r²SCAN predicts that Na2HgSnS4 (space group I-4) has a volume of 27 Å³/atom.
rev-vdW-DF2 gives SnZr3STe7 (space group P3m1) a volume of 31 Å³/atom.
GGA-PBEsol gives BaMnSO (space group P21/m) (remark: doubtful: it relaxed to a cell whose proportions differ from the given one's by over 8%) a volume of 19 Å³/atom.
BLYP predicts that KAgTiF6 (space group P312) has a volume of 19 Å³/atom.